DFT results

Al(CH₃)₃ adsorbed on Al-terminated γ-TiAl(110) precovered with 6.6 I per nm², supercell area of 1.37 nm²
functional: rev-vdW-DF2
remark: the surface itself rearranges; may include a further rebuilding of the surface
length of the longest Al-C bond within the adsorbed species: 1.98 angstrom